Na2AuBr [Fm-3m] by DFT (PBEsol) => B_0 25 GPa
Zr3Hf2AlC2 [P3m1] by DFT (PBEsol) => B_0 132 GPa
V2ZrN3 [No. 123] by DFT (PBEsol) => B_0 272 GPa
Pb2RuMgO6 [No. 12] by DFT (r2SCAN) (remark: doubtful) => B_0 141 GPa
FrLuTe2 [P63/mmc] by PET-MAD-S 1.6 (machine-learned potential) => B_0 27 GPa
RhFe3 [No. 221] by PET-OMat-S (machine-learned potential) (remark: not the ground state) => B_0 85 GPa
AlZnAgTi [No. 216] by DFT (PBEsol) => B_0 121 GPa
AlMg2NO2 [No. 36] by DFT (PBEsol) => B_0 138 GPa
Pt3RhCa2 [No. 166] by DFT (PBEsol) => B_0 151 GPa
MgAs4O8 [P-1] by DFT (PBEsol) => B_0 29 GPa
CuScHf [No. 107] by PET-MAD-S 1.6 (machine-learned potential) => B_0 84 GPa
Cu3ZrSc2 [No. 123] by MACE-MPA-0 (machine-learned potential) => B_0 88 GPa